1. single Ta adatom at an A step (with a square microfacet) of Cu(111): r2SCAN+rVV10 (remark: the adatom is metastable, as it's lower once it enters or rearranges the surface; functionals disagree on its spin) distance to the nearest Cu atom (at the step's foot) 2.47 Å, Bader charge (at the step's foot) 0.81 e, magnitude of its Hirshfeld spin moment (at the step's foot) 1.23 μB